First-principles data

tetragonal TeO₂(101) contacted by rock-salt NbN(100) by r2SCAN+rVV10 with HSE06 band edges (remark: this method failed a lab check: a barrier's change between two metals on one substrate) → Schottky barrier height for electrons 1.20 eV, Schottky barrier height for holes 2.92 eV
NiGa contact on β-Ga₂O₃(100) by r2SCAN with HSE06 band edges (remark: this method failed its lab check) → Schottky barrier height for electrons 1.11 eV, Schottky barrier height for holes 3.08 eV
VB₂ contact on ZnTe(001) by r2SCAN with HSE06 band edges (remark: this method failed its lab check) → Schottky barrier height for electrons 1.51 eV, Schottky barrier height for holes 0.45 eV
WNi4 on CdS(0001) by r2SCAN with HSE06 band edges (remark: this method failed its lab check) → Schottky barrier height for electrons 0.14 eV, Schottky barrier height for holes 2.02 eV
Ag(111) on a LiF(110) substrate by r2SCAN+rVV10 with HSE06 band edges → Schottky barrier height for electrons 6.09 eV
orthorhombic MoO₃(100) contacted by tetragonal TiAl(101) by r2SCAN+rVV10 with HSE06 band edges (remark: this method failed a lab check: a barrier's change between two metals on one substrate) → Schottky barrier height for electrons 0.17 eV, Schottky barrier height for holes 3.03 eV
Os(0001) on a ZrO2-terminated BaZrO₃(001) substrate by r2SCAN+rVV10 with HSE06 band edges → Schottky barrier height for electrons 2.05 eV
Ir(001) on a Nb₂O₅(100) substrate by r2SCAN+rVV10 with HSE06 band edges → Schottky barrier height for electrons 1.14 eV
tetragonal SnO₂(100) contacted by orthorhombic Mo₂C(010) by r2SCAN+rVV10 with HSE06 band edges (remark: this method failed a lab check: a barrier's change between two metals on one substrate) → Schottky barrier height for electrons -0.38 eV, Schottky barrier height for holes 3.23 eV
rhombohedral RbTmO₂(0001) contacted by hexagonal MoN(11-20) by r2SCAN+rVV10 with HSE06 band edges (remark: this method failed a lab check: a barrier's change between two metals on one substrate; 4f levels left out) → Schottky barrier height for electrons 4.36 eV, Schottky barrier height for holes 0.76 eV
Ru contact on Ga₂AsSb(001) by r2SCAN with HSE06 band edges (remark: this method failed a lab check: a barrier's change between two contacts on one III–V crystal; this method failed a lab check: a barrier's change between two nitrides or other such compounds on Si or Ge) → Schottky barrier height for electrons 0.14 eV, Schottky barrier height for holes 0.28 eV
ScSi contact on AlAs(110) by r2SCAN with HSE06 band edges (remark: this method failed a lab check: a barrier's change between two contacts on one III–V crystal; this method failed a lab check: a barrier's change between two nitrides or other such compounds on Si or Ge) → Schottky barrier height for electrons 0.77 eV, Schottky barrier height for holes 1.23 eV